Computed values

Hf2TiC3 [I4/mmm] was studied in PBEsol, where its volume equals 11.5 Å³/atom.